rhombohedral BiSb3Se2Te4 (#160) by PET-OMat-S+D3(BJ) (machine-learned potential) -> compression modulus 35 GPa
orthorhombic Hf2SrBaO6 (#65) by SevenNet-l3i5 (machine-learned potential) -> compression modulus 153 GPa
monoclinic MoWS2Se2 (#6) by GFN1-xTB (tight binding) (remark: doubtful: it relaxed to a cell whose proportions differ from the given one's by over 8%) -> compression modulus 54 GPa
orthorhombic ZnMg4O5 (#71) by LDA -> compression modulus 182 GPa
Au5CuSn6 (C2/m) by MACE-MPA-0 (machine-learned potential) -> compression modulus 73 GPa
orthorhombic TiSn2SiO8 (#71) by SevenNet-l3i5 (machine-learned potential) -> compression modulus 198 GPa
monoclinic GaIn3SbN3 (#6) by PET-OMat-S (machine-learned potential) -> compression modulus 73 GPa
monoclinic Ge7Si5 (#8) by SevenNet-0 (machine-learned potential) -> compression modulus 67 GPa
tetragonal Al2CuIr (#123) by PET-MAD-S 1.6 (machine-learned potential) -> compression modulus 154 GPa
orthorhombic Pb2Cs2Cl3Br3 (#38) by PET-MAD-S 1.6 (machine-learned potential) -> compression modulus 21 GPa
hexagonal NbTa5N6 (#189) by MACE-MPA-0 (machine-learned potential) -> compression modulus 353 GPa
CuAu-ordered Ga2SbAs (P-4m2) by PET-OMAD-S (machine-learned potential) -> compression modulus 54 GPa
rhombohedral Ti2CdZnO6 (#146) by PBEsol -> compression modulus 172 GPa
rhombohedral ZnHgSSe (#160) by Stillinger-Weber (force field) -> compression modulus 71 GPa
tetragonal Zn2SeS (#115) by PBEsol -> compression modulus 72 GPa
InAlGa2O6 (R3) by SevenNet-l3i5 (machine-learned potential) -> compression modulus 187 GPa